Simulation summary

With DFT (r2SCAN), we obtain for In7Ni2La3 (Cmmm) a mass density of 7.43 g/cm^3, a decomposition energy (negative if stable) of 21 meV per atom, an atomisation energy per atom of 3.70 eV atom⁻¹ and a density of states at the Fermi level of 0.57 per eV per atom.
Calculations on AuPd3Eu2Ge4 (P-4m2) with DFT (r2SCAN) yield a mass density of 9.44 g/cm^3, an atomisation energy per atom of 4.27 eV atom⁻¹ and a density of states at the Fermi level of 0.647 per eV per atom.
Calculations on GaRh4Fe3 (P4/mmm) with DFT (r2SCAN) yield a mass density of 10.06 g/cm^3, a decomposition energy (negative if stable) of 1 meV per atom, an atomisation energy per atom of 5.22 eV atom⁻¹ and a density of states at the Fermi level of 0.64 per eV per atom.
Calculations on the (010) surface of Na3InZrSiO4(PO4)2 (Cc) with DFT (r2SCAN) yield a surface energy σ of 1.2 J/m².
Calculations on ReN2 (rhenium dinitride) (P2_1/c) with DFT (r2SCAN) yield a computed band gap E_g of 0.0 eV.
With hybrid DFT (HSE06), we obtain for CaO3 (Aea2) a cell volume per atom of 12 Å³/atom.
With DFT (r2SCAN), we obtain for the Rh2LaB2C(114) surface (I4/mmm) a work function φ of 3.4 eV.
Calculations on stannite-type CdCu2SiTe4 with DFT (r2SCAN) yield a cell volume per atom of 28 Å³/atom.
Calculations on Zr2Co17 (R-3m) with the RPA on the volume (on r2SCAN's orbitals) yield a V_0 (RPA) of 12.28 Å³/atom.
With hybrid DFT (HSE06), we obtain for SnEuI4 (P2/m) a computed band gap E_g of 2.5 eV.
With DFT (r2SCAN), we obtain for the GdFeO3-type VTmO3(201) surface (remark: may be polar) a surface energy σ of 1.7 J/m².
With DFT (r2SCAN), we obtain for the β-cadmium diphosphide(101) surface a surface energy σ of 0.7 J/m².
With DFT (r2SCAN), we obtain for the CuAl2-type NiTa2(312) surface (no spin) a work function φ of 4.2 eV.
Calculations on CuZr3O (Cmcm) with DFT (r2SCAN) yield an E_form of -1.3 eV atom⁻¹.
With r2SCAN+DMFT at 600 K, we obtain for CuMnO2 (C2/m) a proportion of states on the magnetic ions at the poorer edge of the DMFT band gap, defined as 0 if the gap is absent or set by a broad band of 42 %.
Calculations on Mg2P2Se6 (R-3) with r2SCAN+rVV10 yield a mass density of 4.06 g/cm^3, a decomposition energy (negative if stable) of -94 meV per atom and an atomisation energy per atom of 3.42 eV atom⁻¹.